Relaxed structures from a DFT study of Ru(C6H6)(chd) adsorbed on Ru(10-15) precovered with 1.2 chd per nm²

They can include metastable forms and reference structures, such as a clean host or a free molecule. Learned potentials proposed many of the starting structures, and made any amorphous part.

A slab (C24H30Ru101), relaxed in rev-vdW-DF2 with the first 50 atoms held:
155
Lattice="14.2115 0 0 -6.4626 11.9131 0 0 0 25" pbc="T T F"
Ru 7.378 0.919 6
Ru 6.086 3.301 6
Ru 4.793 5.684 6
Ru 3.501 8.067 6
Ru 2.208 10.449 6
Ru 0.273 0.148 6.134
Ru -1.02 2.53 6.134
Ru -2.312 4.913 6.134
Ru -3.605 7.296 6.134
Ru -4.897 9.678 6.134
Ru 4.793 1.058 6.803
Ru 3.501 3.441 6.803
Ru 2.208 5.824 6.803
Ru 0.916 8.206 6.803
Ru -0.377 10.589 6.803
Ru 11.899 0.287 6.937
Ru 10.607 2.67 6.937
Ru 9.314 5.053 6.937
Ru 8.022 7.435 6.937
Ru 6.729 9.818 6.937
Ru 2.208 1.198 7.607
Ru 0.916 3.581 7.607
Ru -0.377 5.963 7.607
Ru -1.669 8.346 7.607
Ru -2.962 10.729 7.607
Ru 9.314 0.427 7.741
Ru 8.022 2.81 7.741
Ru 6.729 5.192 7.741
Ru 5.437 7.575 7.741
Ru 4.144 9.957 7.741
Ru -0.377 1.338 8.411
Ru -1.669 3.72 8.411
Ru -2.962 6.103 8.411
Ru -4.254 8.485 8.411
Ru -5.547 10.868 8.411
Ru 6.729 0.567 8.544
Ru 5.437 2.949 8.544
Ru 4.144 5.332 8.544
Ru 2.852 7.714 8.544
Ru 1.559 10.097 8.544
Ru 11.25 1.477 9.214
Ru 9.957 3.86 9.214
Ru 8.665 6.242 9.214
Ru 7.372 8.625 9.214
Ru 6.08 11.008 9.214
Ru 4.144 0.706 9.348
Ru 2.852 3.089 9.348
Ru 1.559 5.471 9.348
Ru 0.267 7.854 9.348
Ru -1.026 10.237 9.348
Ru 8.663 1.616 10.018
Ru 7.382 4.003 10.001
Ru 6.081 6.379 10.005
Ru 4.79 8.765 10.013
Ru 3.497 11.157 10.017
Ru 1.565 0.851 10.124
Ru 0.279 3.236 10.124
Ru -1.018 5.617 10.115
Ru -2.313 8.005 10.135
Ru -3.609 10.375 10.149
Ru 6.081 1.759 10.787
Ru 4.788 4.144 10.772
Ru 3.477 6.523 10.809
Ru 2.207 8.908 10.781
Ru 0.909 11.292 10.778
Ru 13.181 0.973 10.945
Ru 11.883 3.365 10.934
Ru 10.6 5.749 10.945
Ru 9.31 8.117 10.944
Ru 7.997 10.511 10.91
Ru 2.172 4.28 11.626
Ru 0.891 6.642 11.628
Ru -0.404 9.032 11.642
Ru -1.694 11.42 11.639
Ru 10.578 1.117 11.727
Ru 3.477 1.885 11.671
Ru 9.291 3.491 11.713
Ru 7.997 5.889 11.707
Ru 6.691 8.25 11.709
Ru 5.394 10.64 11.733
Ru 0.867 2.062 12.326
Ru -0.406 4.4 12.317
Ru -1.677 6.813 12.319
Ru -2.992 9.162 12.399
Ru -4.269 11.546 12.377
Ru 7.972 1.238 12.472
Ru 6.678 3.639 12.459
Ru 5.416 6.012 12.455
Ru 4.126 8.428 12.459
Ru 2.803 10.771 12.471
Ru 12.558 2.221 13.074
Ru 11.321 4.575 13.136
Ru 8.639 9.338 13.103
Ru 7.417 11.765 13.127
Ru 4.204 3.817 13.201
Ru 10.012 6.92 13.168
Ru 1.559 8.605 13.247
Ru 5.491 1.47 13.27
Ru 0.277 10.909 13.262
Ru 2.966 6.179 13.427
Ru -2.506 11.414 14.302
H 8.02 4.81 14.363
H 0.384 4.771 14.73
C 0.887 0.34 14.984
H 1.242 1.372 15.095
C 1.946 7.487 15.106
C 7.693 9.578 15.074
H 5.697 10.492 15.125
C 6.768 10.693 15.054
H 6.115 1.441 15.206
H 9.045 2.885 15.154
H 2.699 3.744 15.152
C 10.929 3.939 15.178
C 2.48 4.826 15.164
C -2.659 5.222 15.235
C 9.315 6.336 15.186
C -5.102 9.807 15.158
H 0.504 10.864 15.198
C 13.711 0.106 15.256
C 8.589 5.005 15.296
C -3.481 6.419 15.277
H -0.139 6.972 15.294
H 1.805 8.61 15.258
H 7.276 8.588 15.286
C -4.556 11.187 15.254
C 3.312 7.086 15.396
C -0.603 11.123 15.357
C 5.42 0.586 15.47
H 11.565 3.083 15.457
C 1.049 5.156 15.532
H -1.603 5.316 15.488
C 3.564 5.695 15.508
H 4.103 7.823 15.548
H 13.036 0.916 15.553
C 9.484 3.792 15.605
H 8.748 7.194 15.55
H -3.003 7.351 15.596
H -4.484 9.03 15.614
H -1.38 9.122 15.584
H 4.565 5.319 15.732
C 0.826 6.665 15.731
C -1.569 10.167 15.856
H 3.732 1.756 16.127
H 7.817 5.097 16.083
C 4.189 0.762 16.165
H -4.218 11.342 16.285
H 0.767 4.603 16.451
H 9.496 3.624 16.701
H 0.781 6.901 16.812
C -2.181 10.39 17.224
H -3.113 9.808 17.311
C -2.45 11.89 17.456
H 3.012 0.144 17.883
H -1.504 9.985 18
H 4.722 0.388 18.197

A slab (C24H30Ru101), relaxed in rev-vdW-DF2 with the first 50 atoms held:
155
Lattice="14.2115 0 0 -6.4626 11.9131 0 0 0 25" pbc="T T F"
Ru 7.378 0.919 6
Ru 6.086 3.301 6
Ru 4.793 5.684 6
Ru 3.501 8.067 6
Ru 2.208 10.449 6
Ru 0.273 0.148 6.134
Ru -1.02 2.53 6.134
Ru -2.312 4.913 6.134
Ru -3.605 7.296 6.134
Ru -4.897 9.678 6.134
Ru 4.793 1.058 6.803
Ru 3.501 3.441 6.803
Ru 2.208 5.824 6.803
Ru 0.916 8.206 6.803
Ru -0.377 10.589 6.803
Ru 11.899 0.287 6.937
Ru 10.607 2.67 6.937
Ru 9.314 5.053 6.937
Ru 8.022 7.435 6.937
Ru 6.729 9.818 6.937
Ru 2.208 1.198 7.607
Ru 0.916 3.581 7.607
Ru -0.377 5.963 7.607
Ru -1.669 8.346 7.607
Ru -2.962 10.729 7.607
Ru 9.314 0.427 7.741
Ru 8.022 2.81 7.741
Ru 6.729 5.192 7.741
Ru 5.437 7.575 7.741
Ru 4.144 9.957 7.741
Ru -0.377 1.338 8.411
Ru -1.669 3.72 8.411
Ru -2.962 6.103 8.411
Ru -4.254 8.485 8.411
Ru -5.547 10.868 8.411
Ru 6.729 0.567 8.544
Ru 5.437 2.949 8.544
Ru 4.144 5.332 8.544
Ru 2.852 7.714 8.544
Ru 1.559 10.097 8.544
Ru 11.25 1.477 9.214
Ru 9.957 3.86 9.214
Ru 8.665 6.242 9.214
Ru 7.372 8.625 9.214
Ru 6.08 11.008 9.214
Ru 4.144 0.706 9.348
Ru 2.852 3.089 9.348
Ru 1.559 5.471 9.348
Ru 0.267 7.854 9.348
Ru -1.026 10.237 9.348
Ru 8.668 1.615 10.023
Ru 7.378 4.021 10.027
Ru 6.1 6.384 10.03
Ru 4.781 8.769 10.017
Ru 3.496 11.157 10.018
Ru 1.562 0.847 10.121
Ru 0.282 3.239 10.121
Ru -1.016 5.61 10.107
Ru -2.313 7.997 10.113
Ru -3.611 10.387 10.123
Ru 6.079 1.754 10.789
Ru 4.786 4.138 10.774
Ru 3.491 6.521 10.778
Ru 2.204 8.9 10.769
Ru 0.883 11.291 10.816
Ru 13.174 0.973 10.941
Ru 11.878 3.364 10.941
Ru 10.59 5.737 10.939
Ru 8.013 10.495 10.948
Ru 9.296 8.136 10.967
Ru 3.444 1.878 11.643
Ru 2.2 4.274 11.645
Ru 0.884 6.64 11.627
Ru -0.41 9.029 11.62
Ru -1.703 11.413 11.622
Ru 10.573 1.121 11.73
Ru 9.298 3.48 11.712
Ru 6.691 8.28 11.714
Ru 5.382 10.664 11.742
Ru 7.993 5.87 11.922
Ru 0.872 2.029 12.337
Ru -0.423 4.408 12.327
Ru -1.691 6.788 12.318
Ru -2.951 9.2 12.318
Ru -4.31 11.556 12.341
Ru 7.998 1.244 12.468
Ru 6.673 3.555 12.485
Ru 5.363 6.024 12.47
Ru 4.073 8.383 12.518
Ru 2.798 10.773 12.467
Ru 12.587 2.221 13.081
Ru 11.326 4.566 13.116
Ru 10.161 7.014 13.143
Ru 7.409 11.725 13.079
Ru 1.612 8.553 13.192
Ru 8.615 9.264 13.175
Ru 5.409 1.444 13.265
Ru 4.144 3.763 13.318
Ru 2.845 6.159 13.32
Ru 0.329 10.89 13.417
C 7.198 6.419 13.945
C 8.1 5.293 14.06
Ru 6.064 9.612 14.081
H 7.639 4.302 14.304
H 6.138 6.142 14.259
H 1.381 3.175 14.518
C 7.564 7.766 14.48
C 9.45 5.495 14.611
H -2.552 9.892 14.635
H 3.728 11.247 14.683
H 12.444 0.508 14.983
H 9.981 4.586 14.969
C 5.796 0.438 15.15
C 8.878 7.877 15.104
H 6.718 8.135 15.149
H -0.393 8.535 15.054
C -0.468 9.628 15.123
C 9.757 6.752 15.246
C 4.56 10.74 15.193
H 3.648 0.166 15.347
H 5.81 1.551 15.344
C 3.36 3.377 15.382
C 4.205 4.513 15.423
H 0.331 5.063 15.358
C 3.65 5.86 15.371
C 2.243 6.076 15.424
H 3.628 8.815 15.404
C 5.825 11.388 15.352
C 0.635 11.758 15.416
C 1.853 3.512 15.467
C -1.851 10.134 15.463
C 0.702 10.343 15.524
H 7.97 0.471 15.614
H 4.332 6.689 15.572
H 3.766 2.432 15.745
H 9.091 8.75 15.729
C 4.517 9.397 15.671
C -1.881 11.643 15.742
H 5.245 4.403 15.751
C 1.332 4.925 15.803
H 1.903 7.054 15.785
H 1.635 9.846 15.802
H -3.588 6.833 15.907
C 6.846 10.612 15.971
H 7.857 11.033 15.955
H 1.48 2.8 16.226
H -2.233 9.577 16.343
H -1.881 11.821 16.835
H 1.192 4.992 16.901
C 5.15 9.056 17.009
H 5.237 7.962 17.117
C 6.527 9.73 17.162
H 7.322 8.977 17.289
H 4.467 9.382 17.815
H 6.558 10.351 18.077

A slab (C24H30Ru101), relaxed in rev-vdW-DF2 with the first 50 atoms held:
155
Lattice="14.2115 0 0 -6.4626 11.9131 0 0 0 25" pbc="T T F"
Ru 7.378 0.919 6
Ru 6.086 3.301 6
Ru 4.793 5.684 6
Ru 3.501 8.067 6
Ru 2.208 10.449 6
Ru 0.273 0.148 6.134
Ru -1.02 2.53 6.134
Ru -2.312 4.913 6.134
Ru -3.605 7.296 6.134
Ru -4.897 9.678 6.134
Ru 4.793 1.058 6.803
Ru 3.501 3.441 6.803
Ru 2.208 5.824 6.803
Ru 0.916 8.206 6.803
Ru -0.377 10.589 6.803
Ru 11.899 0.287 6.937
Ru 10.607 2.67 6.937
Ru 9.314 5.053 6.937
Ru 8.022 7.435 6.937
Ru 6.729 9.818 6.937
Ru 2.208 1.198 7.607
Ru 0.916 3.581 7.607
Ru -0.377 5.963 7.607
Ru -1.669 8.346 7.607
Ru -2.962 10.729 7.607
Ru 9.314 0.427 7.741
Ru 8.022 2.81 7.741
Ru 6.729 5.192 7.741
Ru 5.437 7.575 7.741
Ru 4.144 9.957 7.741
Ru -0.377 1.338 8.411
Ru -1.669 3.72 8.411
Ru -2.962 6.103 8.411
Ru -4.254 8.485 8.411
Ru -5.547 10.868 8.411
Ru 6.729 0.567 8.544
Ru 5.437 2.949 8.544
Ru 4.144 5.332 8.544
Ru 2.852 7.714 8.544
Ru 1.559 10.097 8.544
Ru 11.25 1.477 9.214
Ru 9.957 3.86 9.214
Ru 8.665 6.242 9.214
Ru 7.372 8.625 9.214
Ru 6.08 11.008 9.214
Ru 4.144 0.706 9.348
Ru 2.852 3.089 9.348
Ru 1.559 5.471 9.348
Ru 0.267 7.854 9.348
Ru -1.026 10.237 9.348
Ru 8.667 1.608 10.01
Ru 7.38 4.01 10.005
Ru 6.077 6.384 10.006
Ru 4.793 8.767 10.008
Ru 3.502 11.156 10.016
Ru 1.564 0.849 10.123
Ru 0.278 3.232 10.126
Ru -1.017 5.617 10.125
Ru -2.308 8.003 10.141
Ru -3.604 10.378 10.148
Ru 6.083 1.758 10.778
Ru 4.786 4.139 10.782
Ru 3.5 6.522 10.762
Ru 2.204 8.909 10.791
Ru 0.911 11.289 10.78
Ru 11.883 3.358 10.927
Ru 10.586 5.759 10.921
Ru 7.997 10.501 10.921
Ru 13.181 0.97 10.952
Ru 9.307 8.117 10.952
Ru 2.172 4.252 11.604
Ru 0.89 6.656 11.643
Ru -1.687 11.434 11.637
Ru 10.584 1.114 11.726
Ru 3.479 1.882 11.662
Ru 9.264 3.488 11.715
Ru 7.999 5.891 11.706
Ru 6.704 8.258 11.707
Ru -0.402 9.025 11.65
Ru 5.392 10.629 11.737
Ru 0.877 2.053 12.329
Ru -0.39 4.389 12.314
Ru -1.694 6.781 12.335
Ru 6.714 3.618 12.443
Ru -2.975 9.189 12.39
Ru -4.265 11.543 12.37
Ru 7.98 1.242 12.467
Ru 5.374 6.011 12.531
Ru 4.075 8.402 12.474
Ru 2.798 10.779 12.471
Ru 12.589 2.233 13.082
Ru 11.257 4.516 13.083
Ru 8.68 9.35 13.124
Ru 7.417 11.762 13.128
Ru 10.056 6.907 13.184
Ru 1.6 8.591 13.223
Ru 5.521 1.478 13.259
Ru 4.165 3.821 13.265
Ru 2.762 6.161 13.254
Ru 0.284 10.905 13.269
Ru -2.499 11.492 14.301
H -1.304 6.822 14.58
H 5.169 8.178 14.642
C 5.679 6.055 14.713
H 6.77 5.954 14.79
C 0.853 0.418 14.96
H 9.646 3.498 15.046
C 10.383 4.306 15.032
H 1.152 1.468 15.069
C 11.788 4.041 15.148
C 4.976 4.803 15.075
C 9.918 5.674 15.138
C 7.808 9.6 15.115
C 6.825 10.662 15.087
H 6.193 1.455 15.183
C 3.548 4.881 15.227
C -5.009 9.92 15.158
H 5.766 10.41 15.175
H 0.506 10.841 15.196
C -4.536 11.323 15.24
C 13.696 0.102 15.258
H 8.851 5.827 15.336
C -3.389 6.766 15.268
C -0.594 11.153 15.346
H 12.056 2.99 15.368
C 2.917 6.194 15.354
C 5.174 7.346 15.383
H 7.478 8.593 15.379
C 5.471 0.628 15.46
C -1.9 6.517 15.481
H 12.976 0.868 15.56
H 2.989 3.999 15.572
H 5.533 3.99 15.555
H -0.482 4.876 15.609
H -4.341 9.192 15.61
H -1.442 9.187 15.58
H 1.876 6.165 15.713
C -1.545 5.064 15.838
H -3.781 7.651 15.77
C -1.593 10.235 15.854
C 3.786 7.234 16.028
H 3.286 8.217 16.024
H 3.816 1.85 16.11
C 4.245 0.844 16.154
H 5.894 7.655 16.164
H -1.53 7.181 16.281
H -4.213 11.508 16.272
H -1.665 4.932 16.933
H 3.908 6.941 17.09
C -2.184 10.481 17.227
H -3.129 9.923 17.328
C 4.048 0.074 17.451
H 3.051 0.269 17.875
H -1.509 10.064 17.998
H 4.765 0.474 18.19

A slab (C24H30Ru101), relaxed in rev-vdW-DF2 with the first 50 atoms held:
155
Lattice="14.2115 0 0 -6.4626 11.9131 0 0 0 25" pbc="T T F"
Ru 7.378 0.919 6
Ru 6.086 3.301 6
Ru 4.793 5.684 6
Ru 3.501 8.067 6
Ru 2.208 10.449 6
Ru 0.273 0.148 6.134
Ru -1.02 2.53 6.134
Ru -2.312 4.913 6.134
Ru -3.605 7.296 6.134
Ru -4.897 9.678 6.134
Ru 4.793 1.058 6.803
Ru 3.501 3.441 6.803
Ru 2.208 5.824 6.803
Ru 0.916 8.206 6.803
Ru -0.377 10.589 6.803
Ru 11.899 0.287 6.937
Ru 10.607 2.67 6.937
Ru 9.314 5.053 6.937
Ru 8.022 7.435 6.937
Ru 6.729 9.818 6.937
Ru 2.208 1.198 7.607
Ru 0.916 3.581 7.607
Ru -0.377 5.963 7.607
Ru -1.669 8.346 7.607
Ru -2.962 10.729 7.607
Ru 9.314 0.427 7.741
Ru 8.022 2.81 7.741
Ru 6.729 5.192 7.741
Ru 5.437 7.575 7.741
Ru 4.144 9.957 7.741
Ru -0.377 1.338 8.411
Ru -1.669 3.72 8.411
Ru -2.962 6.103 8.411
Ru -4.254 8.485 8.411
Ru -5.547 10.868 8.411
Ru 6.729 0.567 8.544
Ru 5.437 2.949 8.544
Ru 4.144 5.332 8.544
Ru 2.852 7.714 8.544
Ru 1.559 10.097 8.544
Ru 11.25 1.477 9.214
Ru 9.957 3.86 9.214
Ru 8.665 6.242 9.214
Ru 7.372 8.625 9.214
Ru 6.08 11.008 9.214
Ru 4.144 0.706 9.348
Ru 2.852 3.089 9.348
Ru 1.559 5.471 9.348
Ru 0.267 7.854 9.348
Ru -1.026 10.237 9.348
Ru 8.669 1.615 10.016
Ru 7.38 4.006 10.004
Ru 6.076 6.382 10.007
Ru 4.791 8.766 10.009
Ru 3.503 11.156 10.017
Ru 1.564 0.851 10.125
Ru 0.277 3.234 10.127
Ru -1.017 5.614 10.115
Ru -2.31 8.006 10.137
Ru -3.606 10.377 10.149
Ru 6.08 1.757 10.785
Ru 4.787 4.137 10.782
Ru 3.499 6.52 10.759
Ru 2.203 8.912 10.792
Ru 0.912 11.292 10.779
Ru 11.888 3.363 10.933
Ru 10.592 5.748 10.943
Ru 9.308 8.115 10.948
Ru 7.996 10.505 10.914
Ru 13.182 0.968 10.952
Ru 2.174 4.247 11.61
Ru 0.887 6.658 11.631
Ru -0.398 9.029 11.642
Ru -1.69 11.43 11.642
Ru 10.581 1.115 11.731
Ru 3.479 1.882 11.662
Ru 9.282 3.489 11.718
Ru 7.997 5.889 11.706
Ru 6.703 8.255 11.701
Ru 5.397 10.63 11.737
Ru 0.869 2.056 12.333
Ru -0.388 4.398 12.315
Ru -1.684 6.811 12.319
Ru 6.713 3.621 12.449
Ru -2.982 9.167 12.393
Ru -4.268 11.546 12.379
Ru 7.976 1.243 12.471
Ru 5.367 6.029 12.527
Ru 4.069 8.399 12.48
Ru 2.799 10.783 12.471
Ru 12.56 2.224 13.077
Ru 11.357 4.577 13.128
Ru 8.66 9.336 13.106
Ru 7.421 11.755 13.132
Ru 2.745 6.149 13.245
Ru 10.024 6.913 13.172
Ru 1.59 8.588 13.222
Ru 5.511 1.468 13.266
Ru 4.167 3.828 13.269
Ru 0.288 10.903 13.266
Ru -2.479 11.418 14.294
H 8.302 4.62 14.446
H 4.904 8.324 14.546
C 5.649 6.26 14.691
H 6.741 6.268 14.768
C 0.916 0.339 14.972
C 5.053 4.961 15.044
H 1.254 1.377 15.08
C 7.781 9.558 15.094
C -5.021 9.815 15.15
C 6.833 10.653 15.081
H 6.169 1.421 15.187
C 11.214 3.986 15.207
C 3.632 4.907 15.226
C -2.447 5.306 15.163
C 9.46 6.289 15.219
C -3.339 6.455 15.234
H 5.768 10.433 15.174
H 0.53 10.822 15.189
C -4.505 11.205 15.242
C 13.75 0.077 15.265
H -1.378 5.474 15.322
C 2.888 6.162 15.344
C 5.018 7.512 15.316
H 7.406 8.561 15.329
C -0.575 11.11 15.347
H 9.409 2.819 15.418
H 5.693 4.168 15.447
C 8.829 4.91 15.379
C 5.461 0.578 15.46
H 11.922 3.184 15.477
H -2.901 7.414 15.529
H 13.062 0.871 15.574
H 3.165 3.982 15.599
H 8.868 7.117 15.621
H -4.383 9.047 15.592
H -1.365 9.119 15.586
H 1.854 6.045 15.703
C 9.815 3.789 15.751
C -1.548 10.166 15.855
C 3.669 7.279 16.001
H 3.081 8.213 16.007
H 3.784 1.766 16.116
H 5.713 7.945 16.058
C 4.233 0.769 16.157
H 8.049 4.971 16.159
H -4.18 11.371 16.276
H 9.901 3.738 16.856
H 3.851 7.007 17.061
C -2.154 10.4 17.223
H -3.09 9.825 17.316
C -2.41 11.902 17.45
H 3.054 0.165 17.879
H -1.477 9.992 17.997
H 4.766 0.397 18.189

A slab (C24H30Ru101), relaxed in rev-vdW-DF2 with the first 50 atoms held:
155
Lattice="14.2115 0 0 -6.4626 11.9131 0 0 0 25" pbc="T T F"
Ru 7.378 0.919 6
Ru 6.086 3.301 6
Ru 4.793 5.684 6
Ru 3.501 8.067 6
Ru 2.208 10.449 6
Ru 0.273 0.148 6.134
Ru -1.02 2.53 6.134
Ru -2.312 4.913 6.134
Ru -3.605 7.296 6.134
Ru -4.897 9.678 6.134
Ru 4.793 1.058 6.803
Ru 3.501 3.441 6.803
Ru 2.208 5.824 6.803
Ru 0.916 8.206 6.803
Ru -0.377 10.589 6.803
Ru 11.899 0.287 6.937
Ru 10.607 2.67 6.937
Ru 9.314 5.053 6.937
Ru 8.022 7.435 6.937
Ru 6.729 9.818 6.937
Ru 2.208 1.198 7.607
Ru 0.916 3.581 7.607
Ru -0.377 5.963 7.607
Ru -1.669 8.346 7.607
Ru -2.962 10.729 7.607
Ru 9.314 0.427 7.741
Ru 8.022 2.81 7.741
Ru 6.729 5.192 7.741
Ru 5.437 7.575 7.741
Ru 4.144 9.957 7.741
Ru -0.377 1.338 8.411
Ru -1.669 3.72 8.411
Ru -2.962 6.103 8.411
Ru -4.254 8.485 8.411
Ru -5.547 10.868 8.411
Ru 6.729 0.567 8.544
Ru 5.437 2.949 8.544
Ru 4.144 5.332 8.544
Ru 2.852 7.714 8.544
Ru 1.559 10.097 8.544
Ru 11.25 1.477 9.214
Ru 9.957 3.86 9.214
Ru 8.665 6.242 9.214
Ru 7.372 8.625 9.214
Ru 6.08 11.008 9.214
Ru 4.144 0.706 9.348
Ru 2.852 3.089 9.348
Ru 1.559 5.471 9.348
Ru 0.267 7.854 9.348
Ru -1.026 10.237 9.348
Ru 8.664 1.615 10.016
Ru 7.383 4.003 9.998
Ru 6.079 6.377 10.003
Ru 4.787 8.763 10.004
Ru 3.497 11.157 10.01
Ru 1.57 0.841 10.14
Ru 0.278 3.237 10.125
Ru -1.017 5.615 10.114
Ru -2.315 8.004 10.139
Ru -3.611 10.379 10.157
Ru 6.077 1.76 10.792
Ru 4.787 4.143 10.774
Ru 3.478 6.523 10.808
Ru 2.211 8.908 10.78
Ru 0.91 11.287 10.782
Ru 13.18 0.98 10.926
Ru 11.882 3.37 10.93
Ru 10.599 5.751 10.946
Ru 9.311 8.112 10.929
Ru 8.007 10.524 10.911
Ru 2.17 4.278 11.624
Ru 0.893 6.641 11.627
Ru -0.407 9.031 11.643
Ru -1.684 11.421 11.641
Ru 10.577 1.117 11.726
Ru 3.47 1.88 11.671
Ru 9.292 3.49 11.711
Ru 8 5.887 11.705
Ru 6.685 8.241 11.714
Ru 5.39 10.639 11.73
Ru 0.854 2.065 12.327
Ru -0.408 4.401 12.318
Ru -1.671 6.806 12.318
Ru -2.985 9.152 12.402
Ru 7.979 1.24 12.469
Ru 6.688 3.652 12.457
Ru 5.419 6.009 12.455
Ru 4.131 8.431 12.458
Ru 2.82 10.771 12.466
Ru -4.258 11.532 12.504
Ru 12.55 2.225 13.066
Ru 11.32 4.575 13.136
Ru 8.58 9.285 13.08
Ru 7.327 11.76 13.114
Ru 4.206 3.803 13.201
Ru 10.02 6.926 13.167
Ru 1.564 8.607 13.241
Ru 5.502 1.471 13.251
Ru 0.293 10.921 13.252
Ru 2.967 6.181 13.427
Ru -2.261 11.319 14.305
H 8.021 4.817 14.363
C -4.648 11.123 14.723
H 0.419 4.703 14.753
C 0.872 0.332 14.911
H 1.295 1.336 15.023
C 1.937 7.464 15.098
C 7.629 9.57 15.085
C -5.167 9.782 15.073
C 6.732 10.71 15.062
H 9.043 2.894 15.16
H 2.761 3.739 15.15
C 10.929 3.945 15.18
C 2.518 4.817 15.159
C -2.658 5.228 15.232
C 9.316 6.346 15.182
H 1.771 8.585 15.247
H 5.66 10.54 15.183
C 13.719 0.108 15.266
C 8.59 5.015 15.296
C -3.479 6.427 15.27
H -0.136 6.903 15.255
H 0.626 10.876 15.257
H 6.151 1.389 15.357
C 3.308 7.092 15.396
H 7.22 8.606 15.399
H -3.728 11.318 15.381
H 11.564 3.089 15.461
C 1.084 5.117 15.54
H -1.602 5.321 15.483
C 3.587 5.706 15.503
H 8.749 7.204 15.547
H 4.085 7.844 15.548
C -0.459 11.079 15.5
C 5.513 0.52 15.638
H 13.091 0.926 15.628
C 9.484 3.801 15.609
H -2.998 7.358 15.588
H -1.143 9.037 15.619
H -4.487 9.084 15.562
H 4.597 5.349 15.722
C 0.826 6.625 15.716
C -1.402 10.065 15.892
H 7.818 5.108 16.082
C 4.22 0.658 16.208
H 3.76 1.65 16.157
H 0.828 4.574 16.473
H 9.496 3.637 16.706
H 0.754 6.873 16.793
H -3.035 9.544 17.194
C -2.177 10.235 17.185
C -2.652 11.693 17.377
H -3.745 11.734 17.508
H -1.535 9.923 18.029
H 4.239 0.211 18.3

A slab (C24H30Ru101), relaxed in rev-vdW-DF2 with the first 50 atoms held:
155
Lattice="14.2115 0 0 -6.4626 11.9131 0 0 0 32.5" pbc="T T F"
Ru 7.378 0.919 6
Ru 6.086 3.301 6
Ru 4.793 5.684 6
Ru 3.501 8.067 6
Ru 2.208 10.449 6
Ru 0.273 0.148 6.134
Ru -1.02 2.53 6.134
Ru -2.312 4.913 6.134
Ru -3.605 7.296 6.134
Ru -4.897 9.678 6.134
Ru 4.793 1.058 6.803
Ru 3.501 3.441 6.803
Ru 2.208 5.824 6.803
Ru 0.916 8.206 6.803
Ru -0.377 10.589 6.803
Ru 11.899 0.287 6.937
Ru 10.607 2.67 6.937
Ru 9.314 5.053 6.937
Ru 8.022 7.435 6.937
Ru 6.729 9.818 6.937
Ru 2.208 1.198 7.607
Ru 0.916 3.581 7.607
Ru -0.377 5.963 7.607
Ru -1.669 8.346 7.607
Ru -2.962 10.729 7.607
Ru 9.314 0.427 7.741
Ru 8.022 2.81 7.741
Ru 6.729 5.192 7.741
Ru 5.437 7.575 7.741
Ru 4.144 9.957 7.741
Ru -0.377 1.338 8.411
Ru -1.669 3.72 8.411
Ru -2.962 6.103 8.411
Ru -4.254 8.485 8.411
Ru -5.547 10.868 8.411
Ru 6.729 0.567 8.544
Ru 5.437 2.949 8.544
Ru 4.144 5.332 8.544
Ru 2.852 7.714 8.544
Ru 1.559 10.097 8.544
Ru 11.25 1.477 9.214
Ru 9.957 3.86 9.214
Ru 8.665 6.242 9.214
Ru 7.372 8.625 9.214
Ru 6.08 11.008 9.214
Ru 4.144 0.706 9.348
Ru 2.852 3.089 9.348
Ru 1.559 5.471 9.348
Ru 0.267 7.854 9.348
Ru -1.026 10.237 9.348
Ru 8.668 1.622 10.007
Ru 7.379 4.004 10.006
Ru 6.089 6.388 10.011
Ru 4.795 8.765 10.011
Ru 3.5 11.152 10.01
Ru 1.572 0.852 10.128
Ru 0.273 3.238 10.128
Ru -1.012 5.611 10.128
Ru -2.308 7.999 10.112
Ru -3.596 10.383 10.12
Ru 6.083 1.758 10.797
Ru 4.788 4.14 10.8
Ru 3.496 6.522 10.797
Ru 2.202 8.906 10.797
Ru 0.912 11.289 10.798
Ru 13.171 0.986 10.924
Ru 9.3 8.128 10.946
Ru 8.001 10.511 10.942
Ru 11.877 3.365 10.961
Ru 10.594 5.745 10.952
Ru 0.895 6.654 11.646
Ru -0.398 9.037 11.649
Ru -1.692 11.415 11.649
Ru 10.581 1.116 11.713
Ru 3.48 1.887 11.652
Ru 9.297 3.499 11.709
Ru 2.179 4.266 11.655
Ru 7.994 5.883 11.717
Ru 6.707 8.264 11.729
Ru 5.402 10.65 11.718
Ru 0.895 2.009 12.332
Ru -0.417 4.428 12.336
Ru -1.669 6.801 12.313
Ru -2.985 9.185 12.321
Ru -4.269 11.533 12.324
Ru 7.968 1.236 12.474
Ru 6.675 3.622 12.475
Ru 5.382 6.007 12.475
Ru 4.09 8.386 12.475
Ru 2.796 10.767 12.475
Ru 10.02 7.008 13.14
Ru 8.72 9.344 13.087
Ru 7.4 11.699 13.117
Ru 5.484 1.433 13.235
Ru 12.607 2.174 13.152
Ru 4.197 3.822 13.238
Ru 11.284 4.623 13.17
Ru 2.897 6.194 13.235
Ru 1.61 8.581 13.239
Ru 0.316 10.965 13.238
H 1.221 2.354 14.38
H 8.496 4.17 14.385
C 6.495 11.82 15.123
C 12.474 1.273 15.193
C -0.83 2.373 15.208
C 10.481 4.402 15.217
H 7.437 6.058 15.245
C -3.446 6.887 15.221
C 9.349 7.062 15.208
H 5.763 11.01 15.192
C 7.893 11.561 15.249
C 0.665 2.141 15.344
C 8.97 4.519 15.326
C -2.891 5.545 15.274
H 11.418 1.419 15.441
H -2.778 7.727 15.428
H 8.982 8.063 15.486
H 8.177 10.538 15.536
H 2.095 0.527 15.583
H -1.193 3.319 15.616
H 10.899 3.463 15.585
H -1.843 5.447 15.572
C 8.451 5.928 15.659
C 1.037 0.731 15.816
H 1.099 2.898 16.02
H 8.62 3.808 16.096
H 8.353 6.019 16.759
H 0.941 0.697 16.92
H 9.352 7.373 18.482
H -2.865 8.894 18.678
C 10.084 7.213 19.275
C -2.99 8.063 19.374
H 9.061 5.469 20.108
C 9.929 6.126 20.182
C -2.071 7.885 20.439
H -1.247 8.59 20.56
H -5.586 10.42 20.761
C 10.856 5.96 21.242
Ru -4.095 8.049 21.335
C -2.238 6.831 21.381
H 7.292 8.39 21.63
C -5.243 9.828 21.613
H -3.292 10.731 21.789
H 10.688 5.178 21.984
C 8.23 8.704 22.094
H -1.535 6.706 22.204
C -3.969 10.006 22.256
C 8.903 7.965 23.128
H 8.466 6.994 23.387
C -3.858 9.91 23.768
H -2.796 9.823 24.046
H -4.221 10.848 24.23
C -4.654 8.7 24.286
H -3.993 8.004 24.825
H 8.786 9.017 25.012
